[r²SCAN+rVV10] aniline adsorbed on a free monolayer of WSe2, 0.66 intact molecules per nm²: minimum non-bonding separation of adsorbate C from surface Se = 3.48 Å